## BeO in the flat-layer P6_3/mmc-type hexagonal structure (planarity imposed), 25% of cation sites occupied by Zn, stress-free, one quasi-random Be36Zn12O48 cell
PBEsol results
remark: not checked against measurements
a-axis lattice constant: 2.854 Å
cell parameter c: 4.964 Å

## H transfer from adsorbed HCOOH to adsorbed acac, giving Hacac* + HCOO*, on Pt(111), Hacac: acetylacetone (enol), acac: acetylacetonate
RPBE//rev-vdW-DF2 results
remark: not checked against measurements
ΔE_rxn (species adsorbed separately): -0.18 eV